Simulation summary

W3Mo2Cl15 in No. 148 by r²SCAN linear response, Monte Carlo => Néel temperature by linear response 212 K
vanadium phosphorus trisulfide in No. 12, transition: Néel by r²SCAN linear response, Monte Carlo => Néel temperature by linear response 359 K
rubidium ferrite in No. 46 by r²SCAN linear response, Monte Carlo => Néel temperature by linear response 1039 K
Sr2NiO2Br2 in I4/mmm by r²SCAN linear response, Monte Carlo => Néel temperature by linear response 167 K
NiSe in P63/mmc by r²SCAN linear response, Monte Carlo => Néel temperature by linear response 590 K
RbCoO2 in No. 40, transition: Néel by r²SCAN linear response, Monte Carlo => Néel temperature by linear response 527 K
VPSe3 in R-3 by r²SCAN linear response, Monte Carlo => Néel temperature by linear response 265 K
orthorhombic CuFe2S3 by r²SCAN linear response, Monte Carlo => Néel temperature by linear response 1041 K
K2MnCl5 in No. 123, transition: Néel by r²SCAN linear response, Monte Carlo => Néel temperature by linear response 96 K
NaFeO2 in P3121, transition: Néel by r²SCAN linear response, Monte Carlo => Néel temperature by linear response 1058 K; vs measured: NaFeO2 (β, Pna21): Néel temperature = 723 K (weak ferromagnetism sets in at same temperature)
K2Ca2CuO2(CO3)2 in No. 69 by r²SCAN linear response, Monte Carlo => Néel temperature by linear response 195 K
Fe2VSi in Fm-3m, transition: Néel by r²SCAN linear response, Monte Carlo => Néel temperature by linear response 358 K; vs measured: Néel temperature = 123 K (approximate, coincides with structural transition)
BaLaFeO4 in No. 107 by r²SCAN linear response, Monte Carlo => Néel temperature by linear response 343 K; vs measured: BaLaFeO4 (K2NiF4 type, I4/mmm): Néel temperature = 341 K
NiFe3O5F in No. 4, transition: Néel by r²SCAN+U linear response, Monte Carlo => Néel temperature by linear response 649 K
K2NiCoF6 in No. 123 by r²SCAN linear response, Monte Carlo => Néel temperature by linear response 243 K
KCoFe3O7 in No. 143 by r²SCAN linear response, Monte Carlo => Néel temperature by linear response 1195 K